Computed values

1. ordered RbLiZnTe₀.₅S₁.₅ (space group C2): PBEsol (remark: doubtful: it relaxed to a cell whose proportions differ from the given one's by over 8%) conduction-band effective mass 0.23 mₑ